Computed values

oxygen interstitial in an amorphous SiO2 capacitor stack with TaN(001) electrodes and 4.0 additional O atoms per nm², in the electrode, 3.3 Å from interface 1, 8.0×10¹³ cm⁻² | DFT (r2SCAN) (remark: one site in one model) | distance from the O atom to its nearest bonded neighbour, Ta 2.03 Å | Bader partial charge of O -1.29 e